Simulation summary

BaScGa (P4/nmm) | SevenNet-l3i5 (machine-learned potential) (remark: doubtful: it relaxed to a cell whose proportions differ from the given one's by over 8%; without LO-TO splitting) | highest Γ-point phonon frequency 223 cm-1
TiIr2Au (P4/mmm) | optB88-vdW | density of states N(E) averaged over approximately EF ± 0.2 eV 0.673 states/eV per atom | average Fermi velocity 3.649 10⁵ m/s
Cd2AlNO2 (Cmc21) | r2SCAN+D3(BJ) (remark: doubtful) | mean electronic dielectric constant ε∞ 4.843 | directionally averaged long-wavelength refractive index 2.201
CaCdSn (P63mc) | PBEsol | lowest optical phonon frequency at Γ (imaginary shown as negative) 71.33 cm-1
ScInAl2N4 (C2/m) | HISS (remark: without LO-TO splitting) | highest Γ-point phonon frequency 721 cm-1
Cu2CaSiSe4 (I-42m) | r²SCAN | lowest optical phonon frequency at Γ (imaginary shown as negative) 38.89 cm-1
lithium metaniobate (LiNbO3) (P4mm) | SCAN | energy at which optical absorption first reaches 10 per micrometre 4.013 eV | reflectivity R(λ = 589 nm) 14.96 % | 589 nm refractive index 2.262 | Im(ñ) at 589 nm 0.000 | 193 nm refractive index 1.301 | Im(ñ) at 193 nm 1.479; vs observed: LiNbO3 (R3c): refractive index = 2.21 (at 1550 nm)
orthorhombic perovskite lanthanum gallium oxide, [100]–[010] shear strain: +2.4% | DD-PBE0 | calculated smallest direct gap 5.957 eV; vs observed: unstrained LaGaO3 (orthorhombic perovskite, Pnma): band gap = 4.4 eV